Calculated properties

Compound, Symmetry, System, Method, Volume [Å3/atom]
Pb2TeS, P4/mmm, at 1 GPa, PET-OMAD-S (machine-learned potential), 29.4
TiSiC2, P3m1, -, DFT (LDA), 11.3